DFT results

DD-r2SCAN predicts that the (As$_{Si}$ + N$_{i}$) complex in 4H-SiC (P6$_3$mc, hexagonal) (in its lowest form at each charge) (remark: the pair may not be bound; not checked against measurements) has a minimum principal component of the elastic dipole tensor, charge state +2, Fermi level at the valence band maximum (positive for expansion) of 9.1 eV, an elastic dipole tensor, middle principal component, q = +2, E$_F$ at VBM, positive if the defect expands the lattice of 14.2 eV and an elastic dipole tensor, max. principal value (q = +2, E$_F$ at VBM, > 0 for expansion) of 32.7 eV. r²SCAN gives the (Ba$_{Hf}$ + Cu$_{i}$) complex in monoclinic HfO$_2$ (P2$_1$/c, monoclinic) (in its lowest form at each charge) (remark: the supercell may bias an open shell's anisotropy; not checked against measurements) a lowest eigenvalue of the elastic dipole tensor in charge state 0 (positive for lattice expansion) of 26.0 eV, a median of the three elastic dipole tensor eigenvalues for the defect with charge 0 (positive when the crystal tends to expand) of 29.8 eV and a highest principal component of the elastic dipole tensor, P$_{max}$ (charge state 0, positive for expansion of the host) of 44.9 eV.